Computed values

| crystal | space group | system | method | remark | result |
|---|---|---|---|---|---|
| FeCoNi3 | I4mm | - | PET-OMat-S (machine-learned potential) | - | isotropic shear modulus μ (Hill approximation) 75.83 GPa; Young's modulus E in the Hill approximation 199.2 GPa; single-crystal elastic constant C11 328.6 GPa; single-crystal elastic constant C12 67.60 GPa; single-crystal elastic constant C13 139.2 GPa; single-crystal elastic constant C33 254.9 GPa |
| Sr3Si5 | P31m | neutral Va_Si (3-fold site), silicon-rich, 48 atoms/cell | PBEsol | doubtful | formation energy 2.12 eV |
| InAlO3 | R3c | (11-20) face, 7.7 Å thick film | HSE06 | - | specific surface energy 1.36 J/m^2 |
| Si5C | P-4m2 | neutral Va_Si (site 2 of 6), calculated in a cell of 48 atoms | r2SCAN | doubtful | density of electronic states g(E) within roughly 0.4 eV on either side of the Fermi level 0.115 states/eV per atom |
| MgRh2BiO6 | R3 | N_O (3-fold site), site fraction 1/24 | PBEsol+DMFT | - | largest lasting magnetic moment of any d shell in the paramagnetic regime 0.084 μ_B; max. d-shell μ_inst 1.273 μ_B |
| hexagonal GeSb4Te7 | - | Ru_Ge, site fraction 1/4 | rVV10 | - | calculated energy gap between occupied and unoccupied states 0.105 eV |
| ScIn3GaN5 | Imm2 | (100) face, 5.2 Å thick film | PBEsol | doubtful: the cells may differ in a second way, such as a distortion that only some of them made, so their differences needn't come from the stated change | specific surface energy 1.56 J/m^2 |
| CaNiAl | Pbcm | (010) face, 3.7 Å thick film | HSE06 | doubtful: it includes the strain energy of another functional's geometry | specific surface energy 1.27 J/m^2 |
| TiCuAl | I4mm | Zn_Cu, site fraction 1/9 | r2SCAN | - | density of electronic states g(E) within roughly 0.4 eV on either side of the Fermi level 0.625 states/eV per atom |
| Zr6CN2 | P-31m | - | MACE-MPA-0 (machine-learned potential) | - | lowest zone-centre optic mode frequency (negative when imaginary) 124.2 cm^-1 |
| Ti2Ag | I4/mmm | (101) face, 14.1 Å thick film | SG4 | - | work function 3.33 eV |
| Au4AgSn | - | film, in (010) orientation,, ≈13-Å-thick layer with the outermost Au substituted by Pd, indices in the ordered crystal's lattice basis | PBEsol | - | average nearest-neighbor distance 2.754 Å; geometric thickness (center to center of the outermost atoms) 11.18 Å; distance from a substituted site to the nearest host atom in the film 2.662 Å |
| Ga5AlAs3Sb3 | Pm | neutral Al_As (site 2 of 3), 24-atom supercell, referenced to the pure elements | LDA | doubtful: it includes the strain energy of another functional's geometry | formation energy 1.74 eV |
| Pd9AgBi2 | P4/mmm | neutral O interstitial, 24-atom cell | r2SCAN | - | maximum host-atom displacement 0.288 Å |
| CaZnW2O8 | I-4 | - | HSE06 | - | enthalpy of formation -2.22 eV per atom |
| NiAuSn4 | P4/mmm | - | PBEsol | - | single-crystal elastic constant C33 134.5 GPa; single-crystal elastic constant C44 6.05 GPa; Hill-averaged Poisson ratio 0.414 |
| Ag2HgSiOTeSe2 | Cm | - | HSE06 | - | ρ 6.072 g cm⁻³; average nearest-neighbor distance 2.210 Å; unit-cell parameter a 8.948 Å; b lattice parameter 8.054 Å; cell parameter along the c axis 7.017 Å; lattice parameter β (conventional cell) 126.2 deg |
| La3Rh2In3 | P-1 | neutral Va_In (3-fold site), 32-atom supercell, referenced to the pure elements | PBEsol | - | formation energy 2.15 eV |
| Ti2MoAl3 | - | film, in (100) orientation,, ≈8-Å-thick layer with the outermost Al substituted by Ge, indices in the ordered crystal's lattice basis | vdW-DF-cx | - | density of electronic states g(E) within roughly 0.2 eV on either side of the Fermi level 0.670 states/eV per atom |
| Cu3NbS2Te2 | Cmm2 | I substituting for Te, 1 in 8 | PBEsol | doubtful | net spin magnetization integrated over the cell 0.152 μ_B; maximum local spin moment 0.050 μ_B |
| SrAg2SeTe | P3m1 | (11-20) face, 4.5 Å thick film | HSE06 | - | specific surface energy 0.33 J/m^2 |
| Cs2Ag2ZrS3Se | P1 | neutral Zr_Ag (site 2 of 2), calculated in a cell of 36 atoms | r2SCAN | - | mean outward displacement of first-shell atoms from the defect site -0.078 Å; maximum host-atom displacement 0.139 Å |
| MgZnSi2O6 | C2/c | (110) face, 12.9 Å thick film | PBEsol | - | electron affinity 3.65 eV |
| Zr2CrZn | P4/mmm | (110) surface, 4.6 Å film | r2SCAN | - | magnetic moment 0.46 μ_B/atom |
| Sr2ScBiO6 | R-3 | (11-20) face, 11.6 Å thick film | HSE06 | - | ionization potential 6.89 eV |
| Ru4Ir5 | I4/mmm | neutral Va_Ir (next to 6 Ir and 6 Ru), calculated in a cell of 27 atoms | PBEsol | - | density of electronic states g(E) within roughly 0.4 eV on either side of the Fermi level 0.983 states/eV per atom |
| InAl5P2As4 | P1 | Si_As (site 1 of 4), site fraction 1/8 | LDA | - | calculated widest gap in the density of states around E_F 1.057 eV; calculated energy gap between occupied and unoccupied states 0.000 eV |
| Mg3La4Co2 | P2/m | (110) face, 6.6 Å thick film | HSE06 | - | work function 2.69 eV |
| InGa3N3As | Cm | (010) face, 5.2 Å thick film | r2SCAN | - | specific surface energy 0.76 J/m^2 |
| Ca3MgIn12 | P4/mmm | neutral Ca interstitial, 32-atom cell | PBEsol | - | density of electronic states g(E) within roughly 0.4 eV on either side of the Fermi level 0.457 states/eV per atom |
| MgYSc2Zn4 | R-3m | - | PET-OMat-S (machine-learned potential) | - | isotropic shear modulus μ (Hill approximation) 33.47 GPa; Young's modulus E in the Hill approximation 85.36 GPa; single-crystal elastic constant C11 120.1 GPa; single-crystal elastic constant C12 34.69 GPa; single-crystal elastic constant C13 39.48 GPa; single-crystal elastic constant C33 103.2 GPa |
| β′-MoO3 | - | Al_Mo (site 2 of 2), site fraction 1/8 | AM05 | - | net spin magnetization integrated over the cell 3 μ_B; maximum local spin moment 0.894 μ_B |